Computed values

compound, case, theory, remark, result
HCOOH* → CHOH* + O* on Mo(110) precovered with 5.3 Cl/nm², 1.12 nm² cell, harmonic transition-state theory on RPBE//rev-vdW-DF2, "the barrier may be too high, as the path starts above the reactants' lowest state; the layer rearranges into a higher form than its reference, and a lower one may exist; any barrier to entering the layer is left out", "log10(reaction probability per collision from the gas) at 300 °C, site blocking by the layer ignored -7.5"
a-InGaZnO (In:Ga:Zn = 5:1:6) with one O atom replaced by F, "at an O site originally bonded to Zn at 1.97 Å, In at 2.05 Å, In at 2.12 Å, Zn at 2.33 Å, Fermi level at the conduction band minimum, against ½F2 and ½O2", DFT (r2SCAN), a learned potential made the glass; not checked against measurements; one site in one model; in a larger cell the conduction band may take its electrons; includes a lasting rearrangement of the glass, E^f (q = -1) 1.36 eV
gas-phase dissociative electron attachment e⁻ + BCl3(SMe2) → BCl2(SMe2)⁻ (as loosely held pieces) + Cl, -, B2GP-PLYP-D3(BJ)//ωB97X-D3(BJ), not checked against measurements, 0 K thermochemical threshold energy 3.67 eV
"Cl-adsorbed Pd(110) (θ = 14.0 Cl/nm², initially adsorbate-free surface)", "reaction 1/2 Cl2(g) → Cl(surface), 0.86 nm² cell", RPBE//r²SCAN+rVV10, "r2SCAN+rVV10 missed its lab check; a rebuilt layer, which a real surface needn't reach; its electronic state is in doubt; r2SCAN+rVV10's magnetism here may be an artefact", mean differential reaction energy over the range from zero to this coverage -0.89 eV; interval-averaged reaction energy (coverage from 9.3/nm² to the current coverage) -0.64 eV
Cu2O(100) with 5.6 bridging OH per nm² (a model of copper's native oxide), "reaction Ru(EtCp)2 → C14H17Ru* + H* (by C-H scission, and then H2O leaves to the gas, taking the surface's OH with it; Ru(EtCp)2 = bis(ethylcyclopentadienyl)ruthenium), 1.43 nm² cell", rev-vdW-DF2//r²SCAN+rVV10, not checked against measurements, "reaction energy from the separated reactants to the adsorbed products, with the surface annealed -0.74 eV; energy of the separated products relative to the separated reactants, with surface annealing -0.30 eV; energy cost of desorbing the volatile by-product 0.44 eV"
SiO2 on relaxed Si0.5Ge0.5(001), Ge atom (bonded to 2 Si at 2.41 to 2.47 Å and 1 Ge at 2.50 Å; 0.0 Å from the defect's centre; 1.0 Å into the Si0.5Ge0.5 from the interface) at a Ge dangling bond (backed by two Si and one Ge) (charge -1; 1.0 Å into the Si0.5Ge0.5 from the interface) in a stack, HSE06 ΔSCF, atoms' shifts narrowly missed their lab check; one small model of the interface; the alloy is an ordered stand-in, ΔBE(Ge 2p) vs. the interior average of defect-free Si0.5Ge0.5 -1.46 eV
(214) twin boundary in C11b MoSi2, -, DFT (r2SCAN), -, shortest Mo–Mo interatomic distance 2.53 Å; shortest Mo–Si interatomic distance 2.40 Å; shortest Si–Si interatomic distance 2.21 Å
conversion of aqueous [Ni(HO2)(H2O)5]⁺ and HO2⁻ into dissolved [Ni(HO2)2(H2O)4] plus H2O, "ligand, in any protonation state: peroxide", ωB97M-V/SMD//B3LYP-D4 with no outer waters, this method missed its lab check; the method's mean absolute error on like measurements is 8.1 log units, common logarithm of the equilibrium binding constant at 25 °C 7.5; standard Gibbs energy of reaction (ΔrG°) at 25 °C -42.7 kJ/mol